Computed values

## Sb₂TeS₂ (R3m)
r²SCAN and r²SCAN+rVV10 results
max. polar LO freq.: 254 cm-1

## BaTeF₆ (Fdd2)
DFT-r2SCAN results
max. polar LO freq.: 620 cm-1

## SbS₂ (C2/m)
r²SCAN and r²SCAN+rVV10 results
max. polar LO freq.: 343 cm-1

## Ba2CrN3 (P-1)
DFT-r2SCAN results
max. polar LO freq.: 865 cm-1

## Mn2VSbO6 (P21/c)
r²SCAN+U and HSE06 results
max. polar LO freq.: 751 cm-1

## Ba₂Co(OH)₆ (P2₁/c)
r²SCAN+U and HSE06 results
max. polar LO freq.: 3719 cm-1

## TlLuTe₂ (R-3m)
r²SCAN and r²SCAN+rVV10 results
max. polar LO freq.: 160 cm-1

## Lu₂Zr₂O₇ (C2/m)
DFT-r2SCAN results
max. polar LO freq.: 936 cm-1

## K₂SnSe₃ (P-1)
r²SCAN and r²SCAN+rVV10 results
max. polar LO freq.: 286 cm-1

## Sr₄Hf₃IrO₁₂ (P-1)
PBEsol+U results
max. polar LO freq.: 711 cm-1

## Ca₃B₂S₆ (C2/c)
DFT-r2SCAN results
max. polar LO freq.: 904 cm-1

## Y₂As₄O₉ (P-1)
DFT-r2SCAN results
max. polar LO freq.: 857 cm-1

## Ca₂MgFe(CO₃)₄ (P-1)
r²SCAN+U and HSE06 results
max. polar LO freq.: 1582 cm-1

## half-Heusler ErNiSb
DFT-r2SCAN results
max. polar LO freq.: 194 cm-1

## FeSi2 (Cmce)
DFT-r2SCAN results
max. polar LO freq.: 516 cm-1

## CdMoO₂(PO₄) (P2₁/c)
r²SCAN+U and HSE06 results
max. polar LO freq.: 1180 cm-1